DFT results

- MgNi$_{2}$ZnSb$_{2}$ in I$\bar{4}$2d, No. 122: r2SCAN net magnetic moment 0.00 μB per atom
- strontium zirconium trioxide (SrZrO$_{3}$) in R$\bar{3}$, No. 148: r2SCAN net magnetic moment 0.00 μB per atom